First-principles data

Within B3LYP-D4/C-PCM, the first transition state in the aqueous cleavage of the Si-O bond of Si(CH2Cl)(OH)2-OSiH3 (a cluster model of a low-k film or a silane's monolayer) by HF with H3O⁺ (3 further explicit waters, etchant at 1 mol/L, its parts already together, associative path; at this point: Si-F forms and 3 H transfers) is found to have a Si–O(leaving group) distance of 1.630 angstrom, an imaginary-mode frequency ν_i (magnitude) of 165 1/cm, a forming Si–F bond distance of 2.202 angstrom and an attack angle relative to the bond to the leaving group of 84 degrees.

Within r²SCAN, an O atom (bonded to 2 In, 1 Ga and 1 Zn; 3.08 Å from the defect) at an O vacancy holding one H (charge -1; as H on metal; the missing O was bonded to 4 In; nearest metals Ga at 1.7 Å, In at 1.7 Å, In at 1.8 Å, In at 3.2 Å and Zn at 3.6 Å) in amorphous In-Ga-Zn oxide (In:Ga:Zn = 4:1:1) (remark: such values missed their lab check; a learned potential made the glass; it may ionize in a larger cell; metals trap two of the electrons, and in HSE06 such forms are almost never as stable as charge +1; the sign means little, as η is near 1) is found to have an electric quadrupole coupling constant C_Q of the O-17 nucleus of 1.26 MHz and a quadrupolar asymmetry of 0.99.